First-principles data

DD-RSH-CAM + a hydrogenic model with r2SCAN's band mass predicts that a titanium interstitial defect (Ti(i)) in B20 ruthenium monosilicide (remark: an unsure finite-size correction; a lower state may be missing; the guest may have taken a host atom's site; spin-orbit coupling matters here, and is left out; less sure for a partly filled d or f shell; a level near a band edge may be too shallow; this method missed its lab check) has a charge-state transition level (+/2+) referenced to the VBM of 0.42 eV and a charge-state transition level (+/2+) under the CBM of 0.04 eV.
r2SCAN predicts that the F_O defect in a-In-Ga-Zn-O with a cation ratio of In:Ga:Zn = 1:3:6 (charge +1, as a fluoride ion, with F bonded to Ga at 1.86 Å, Zn at 2.27 Å, Zn at 2.40 Å) (remark: a learned potential made the glass) has a harmonic frequency of the defect's highest localized mode with the host clamped of 477 1/cm and a Bader partial charge on that fluorine of -0.80 e.
binary-encounter-Bethe (BEB) theory on Hartree-Fock orbitals with an ωB97M-V threshold predicts that gaseous SiCl2(OEt) (name: dichloro(ethoxo)silicon) (remark: not checked against measurements) has a total electron ionization cross section at 10 eV of 0.195 Å², a total electron ionization cross section at 12 eV of 0.424 Å², a total electron ionization cross section at 15 eV of 1.53 Å², a total electron ionization cross section at 20 eV of 4.82 Å², a total electron ionization cross section at 30 eV of 9.79 Å² and a total electron ionization cross section at 50 eV of 14.1 Å².
RPBE ΔSCF on r2SCAN+rVV10 geometries gives a surface Ru atom (bonded to 9 Ru, and to C of the adsorbate; level with the adsorbate-free surface's top heavy atom; one of 3 alike) beside the adsorbed product of the step Pt(MeCp)Me3 → C9H15Pt* + H* (Pt(MeCp)Me3 dissociates at a C-H bond of the ring's methyl) on bare Ru(0001) surface (coverage 0.99 per nm²) (remark: its lab check passed, but had no case like this; the product may have lower forms) a binding energy of the Ru 3d5/2 photoemission line (zero at the Fermi level, calibrated using one measured line) of 279.73 eV and a ΔBE(Ru 3d5/2) vs. the substrate peak of -0.27 eV.
ωB97M-V//r2SCAN+rVV10 predicts that the reaction [C5H7O2]* + MoO2Cl2 → Cl* + [C5H7O2]MoO2Cl* at a full inhibitor layer of acetylacetone (enol) (bound by Hacac + OH* → C5H7O2* + H2O; 0.7 per nm²) on amorphous SiO2 with a methylated surface, used as a model of SiOCH, having 2.8 Si-CH3 and 1.4 OH per square nanometer (1.45 nm² cell) (remark: not checked against measurements; from a constrained structure, not a true saddle; one patch of a glass that a learned potential made; the slab may have a lower form) has a transition-state energy referenced to the reactants at infinite separation of 1.48 eV and an Ea from the adsorbed state of 1.99 eV.
optB88-vdW on rev-vdW-DF2 geometries gives an ordered monolayer of the carboxylic acid C9H18O2 (R-COOH → RCOO* + ½ H2, R = octyl) on bare Co(0001) (remark: this kind of calculation missed its lab check) a molecular areal density of lowest energy per molecule (candidates 3.81, 4.76 and 5.44) of 4.76 molecules/nm².
rev-vdW-DF2 gives the band of the rock of NH2 bonded to Si (one mode per cell) at the reacting site after the step NH3(g) → NH2* + H* (at two bonded surface atoms (bare Si and bare Si)) on Si(110) covered with hydrogen except at the reacting site (1.3 nm² cell) (remark: the product may have lower forms) a harmonic frequency of 819 1/cm.
LC-ωPBE predicts that intact Si–O bond near the amorphous La2O3/amorphous SiO2 interface (2.7 Å into the amorphous SiO2 from interface 1, total charge 0, reaction: Si-O + a free H atom → Si• + H-O) (remark: one path at one site in one model; an end point may not be fully relaxed; may include a change elsewhere in the stack; more than one step, with one saddle converged; not checked against measurements) has an Ea (forward) of 0.09 eV.